rev-vdW-DF2 gives the band of the O-H stretch of hydrogen-bonded OH bonded to two Al (the 3rd highest in wavenumber of 4 such; one mode per cell) at the reacting site before the step O-H* + O-MoF5* → (O)2MoF4* + HF (earlier: MoF6 binds at O-H and loses F as HF) on hydroxylated α-Al2O3(0001), with 15.3 bridging OH per nm² (1.4 nm² cell) a mean bond distance of the stretching bonds of 0.979 Å. ωB97M-V/SMD//B3LYP-D4 with 12 explicit outer waters predicts that C$_{7}$H$_{5}$O$_{3}$⁻(aq) (singlet, protonated at phenolic O; ligand, in any protonation state: salicylate) has a mean total outer-water charge ⟨Q$_{IAO}$⟩ of -0.29 e. RPBE//r2SCAN+rVV10 gives the reaction Ni* + NMe3(g) → Ni(NMe3)* at a top Ni atom (originally bonded to 5 Cl) on NiCl2(10-14) (1.44 nm² cell) (remark: not checked against measurements) an energy of reaction for ligand uptake of -0.29 eV. r²SCAN predicts that a Zn atom (neighbours O at 1.93, 1.93 and 2.03 Å; H at 1.60 Å; nearest metal Zn at 2.62 Å; 1.6 Å from the defect) at an O vacancy holding one H (charge +1; as H on metal; the missing O was bonded to 2 In and 2 Zn; nearest metals Zn at 1.8 Å, Zn at 2.3 Å, In at 2.5 Å, In at 2.6 Å and Zn at 2.8 Å) in amorphous indium zinc oxide with an atomic In:Zn ratio of 1:3 (remark: not checked against measurements; a learned potential made the glass; without the cell's charged background, about 0.2 eV higher per unit of positive charge; with the core hole its sign may differ) has a Zn 1s binding energy shift in the initial-state approximation, relative to the Zn mean in the pristine film of 0.77 eV and a change in the atom's initial-state Zn 1s binding energy on introducing the defect of 0.75 eV. PBEsol ΔSCF on HSE06 geometries gives a Si atom (bonded to 1 H at 1.48 Å, 1 O at 1.75 Å and 2 Si at 2.29 to 2.33 Å; bonded to the added H; 1.8 Å into the Si from the interface) at a regular Si-Si bond with added H (charge +1; 1.1 Å into the Si from the interface) in a stack of Si(001)–SiO$_{2}$ interface model 3 (remark: atoms' shifts narrowly missed their lab check; one small model of the interface; the named bond stays whole, and another breaks; the frozen core made Si's shifts 12% too large in test molecules) a change in the same atom's Si 2p binding energy on introducing the defect of 0.70 eV, a ΔE$_{B}$^initial(Si 2p) vs. the same atom without the defect of 0.65 eV and a final-state (screening) contribution to the Si 2p binding energy shift relative to the same atom in the defect-free structure of 0.05 eV. r2SCAN on r2SCAN+rVV10 geometries predicts that a surface Ir atom (bonded to 9 Ir, and to Mo of the adsorbate; 0.1 Å above the adsorbate-free surface's top heavy atom) beside intact adsorbed MoO2Cl2 on pristine iridium (111) substrate (adsorbed at a surface density of 0.98 × 10¹⁴ per cm²) (remark: partly dissociated, with a bond stretched by over 18%; at best metastable, as a reacted form is lower) has a Bader atomic charge q(Ir) in the electronic ground state of -0.28 e and a q$_{Bader}$(Ir) with the core hole (hole charge included) of -0.42 e. rev-vdW-DF2 gives the Rh(CH$_{2}$CHCCH$_{2}$) adsorbate on Rh(111) a minimum Rh-Rh bond length between adsorbate and surface of 2.55 Å, a closest C(ads)–Rh(surf) contact of 2.12 Å, an adsorbate Rh–C bond length of 2.04 Å and a maximum C–C bond distance in the adsorbate of 1.47 Å. LAK with a full core hole on r2SCAN geometries predicts that an O atom (neighbours Zn at 1.90 Å (which has 4 O), Zn at 1.93 Å (5 O), In at 2.05 Å (5 O)) in am-InGaZnO$_{4}$ (pristine structure from quench run 3, 1 eV line broadening, absolute energy scale set by the measured peak of ZnO) (remark: such values missed their lab check; a learned potential made the glass) has an O K-edge onset energy (σ = 0.25 Mb) of 531.57 eV, a centre of gravity of the oxygen K-edge X-ray absorption spectrum over 528–548 eV of 538.68 eV, a position of the 1st of 4 absorption peaks at the O K edge of 534.6 eV, a position of the 2nd of 4 oxygen K-edge absorption peaks of 536.6 eV, an energy of the 3rd of 4 absorption maxima at the oxygen K edge of 542.4 eV and an O K-edge XANES peak energy (peak 4 of 4) of 546.5 eV. r2SCAN+rVV10 gives a surface Ti atom (bonded to 5 N, and to Cl of the adsorbate; 0.1 Å below the adsorbate-free surface's top heavy atom; one of 3 alike) beside the adsorbed product of the step HfCl4 → HfCl3* + Cl* on clean (100) surface of TiN (adsorbed at a surface density of 0.86 × 10¹⁴ per cm²) (remark: the program warned about the relaxation's electronic state; the product may have lower forms) a smallest bond length d(Ti–N) of 2.04 Å, a largest bond length d(Ti–N) of 2.23 Å and a Ti–Cl bond length to the adsorbate of 2.82 Å. harmonic transition-state theory on r2SCAN+rVV10//rev-vdW-DF2 predicts that SiH$_{2}$CH$_{3}$(ads) → CH$_{3}$(ads) + SiH$_{2}$(ads) on RhSi(011) with Si termination, MnP structure type, axes b < a < c (remark: the same calculation in rev-vdW-DF2 missed its lab check on barriers) has a log10(k$_{f}$/s⁻¹) at 200 °C of 4.5, a log10(k$_{f}$/s⁻¹) at 300 °C of 6.0, a log10(k$_{f}$/s⁻¹) at 400 °C of 7.0 and a log10(k$_{rev}$/s⁻¹) at 300 °C, per site at unit coverages of 4.4. HSE06 on r2SCAN geometries predicts that a Ga atom (neighbours O at 1.82, 1.84 and 1.86 Å; nearest metal Ga at 2.91 Å; 1.68 Å from the defect) with the most spin in its sphere at an O vacancy (charge +1; the missing O was bonded to 2 Ga and 1 Zn; nearest metals Ga at 1.7 Å, Ga at 1.8 Å, Zn at 2.2 Å, Zn at 3.0 Å and Ga at 3.0 Å) in amorphous gallium zinc oxide with an atomic Ga:Zn ratio of 2:1 (remark: a learned potential made the glass; this form is never the stable one in HSE06) has a l = 0 component of the spin population in the atom's PAW augmentation sphere of 0.078 electrons, an atomic p spin population (PAW sphere) of 0.100 electrons and a d-projected spin population within the atomic PAW sphere of 0.010 electrons. ωB97M-V//ωB97X-D3(BJ) gives the gas-phase dissociative electron attachment e⁻ + SiMe2(nPr) → SiMe(nPr) + CH3⁻ (remark: not checked against measurements) an E$_{th}$ (thermochemical, 0 K) of 2.51 eV. r2SCAN+rVV10 predicts that an adatom of P on free-standing monolayer 2H-WSe2 has a q at E$_{F}$ = E$_{VBM}$ + E$_{g}$/2 of 0.00 e. r2SCAN+rVV10 gives the reaction HfCl4 → HfCl3* + Cl* at a full inhibitor layer of ethanethiol (bound by EtSH → C2H5S* + ½ H2; 6.3 per nm²) on clean (0001) surface of ruthenium (1.57 nm² supercell) (remark: not checked against measurements; a higher saddle may lie on the way; from a constrained structure, not a true saddle; the inhibitors move aside, over an unknown barrier) an apparent barrier (transition state vs. separated reactants) of 2.59 eV, a ΔE‡ (from the adsorbed state) of 3.01 eV and an increase in TS energy caused by the inhibitor, relative to the uninhibited surface, each at its best site of 5.41 eV. LAK + defect scattering theory predicts that a vanadium antisite on the Si site in VSi$_{2}$ (vanadium disilicide) [P6$_{2}$22, No. 180] (remark: not checked against measurements; only the initial slope, as a whole at.% may add far less) has an orientationally averaged specific residual resistivity (dilute limit) of 60.7 μΩ cm per at.%. r2SCAN with half a core hole gives an O atom (neighbours Zn at 1.97 Å (which has 4 O), Zn at 1.97 Å (4 O), In at 2.09 Å (5 O), In at 2.15 Å (5 O)) in amorphous phase of In-Ga-Zn-O with 5:1:6 cation stoichiometry (pristine structure from quench run 2, 1 eV line broadening, absolute energy scale set by the measured peak of ZnO) (remark: not checked against measurements; a learned potential made the glass) an O K-edge XAS peak cross-section (1st of 3 peaks) of 1.04 Mb, a σ$_{peak}$ (O K-edge, 2nd of 3 peaks) of 1.27 Mb and an oxygen K-edge X-ray absorption cross section at peak 3 of 3 of 0.45 Mb.